N2SbTe2 (C2/m) by r2SCAN+rVV10 → spectral position of the reflectivity minimum 630 nm, dip reflectivity R_dip 26 %
Ba3CaPt8 intermetallic (R3m) by r²SCAN → spectral position of the reflectivity minimum 420 nm, dip reflectivity R_dip 38 %
K3Ag (Fm-3m) by r²SCAN → spectral position of the reflectivity minimum 390 nm, dip reflectivity R_dip 36 %
TaVP (tantalum vanadium phosphide) (P-62m) by r²SCAN → spectral position of the reflectivity minimum 460 nm, dip reflectivity R_dip 56 %
Ca2PtGe (Amm2) by r²SCAN → spectral position of the reflectivity minimum 420 nm, dip reflectivity R_dip 35 %
Nb6InSn (Amm2) by r²SCAN → spectral position of the reflectivity minimum 470 nm, dip reflectivity R_dip 50 %
Sc5Ni4Ir intermetallic (P4/mmm) by r²SCAN → spectral position of the reflectivity minimum 520 nm, dip reflectivity R_dip 32 %
Co3Sn2Se2 (R-3m) by r²SCAN → spectral position of the reflectivity minimum 430 nm, dip reflectivity R_dip 44 %
Pt2Te3 (platinum telluride) (R-3m) by r2SCAN+rVV10 → spectral position of the reflectivity minimum 690 nm, dip reflectivity R_dip 63 %
In2BiSb (indium bismuth antimonide) (P-4m2) by r2SCAN+rVV10 → spectral position of the reflectivity minimum 450 nm, dip reflectivity R_dip 36 %
Sr2NiNbO6 (strontium nickel niobium oxide) (I4/m) by r2SCAN+U → spectral position of the reflectivity minimum 530 nm, dip reflectivity R_dip 11 %
Mg6Zn5Sn intermetallic (Immm) by r²SCAN → spectral position of the reflectivity minimum 660 nm, dip reflectivity R_dip 72 %
LaPdCuIn intermetallic (R3m) by r²SCAN → spectral position of the reflectivity minimum 480 nm, dip reflectivity R_dip 37 %
Sc2FeCu intermetallic (Fm-3m) by r²SCAN → spectral position of the reflectivity minimum 440 nm, dip reflectivity R_dip 36 %
Ni2ZnGe (nickel zinc germanide) (P4/mmm) by r²SCAN → spectral position of the reflectivity minimum 400 nm, dip reflectivity R_dip 29 %
Zr4GeTe5 (C2/m) by r2SCAN+rVV10 → spectral position of the reflectivity minimum 440 nm, dip reflectivity R_dip 32 %